* TaNbMo12 in R-3: r²SCAN+SOC (remark: doubtful: it includes the strain energy of another functional's geometry) E_mix (ref. NbMo₆ and TaMo₆, both R3̄) -0.260 meV atom⁻¹